We ran DFT (r2SCAN) on Al2IrLa [R-3m] and found that its states at the Fermi level is 0.67 per eV per atom. We ran DFT (r2SCAN) on CaAlH5 (calcium aluminum pentahydride) [P21/c] and found that its elastic constant (C44) is 18.7 GPa, its elastic constant (C55) is 47.5 GPa, its elastic constant (C66) is 18.5 GPa, its elastic constant (C15) is -4.5 GPa, its elastic constant (C25) is -4.4 GPa and its elastic constant (C35) is -14.3 GPa. When Fr2NaSb [P63/mmc] is calculated with r2SCAN+rVV10 shifted to the HSE06 gap, the refractive index at 589 nm (across c) is 2.71 and the refractive index at 589 nm (along c) is 3.44. When RbFe2AuI8 [C2/m] is calculated with r2SCAN+U+rVV10, the energy above hull is 122 meV/atom, the density is 4.81 g/cm³ and the formation energy with spin-orbit coupling is -0.395 eV/atom.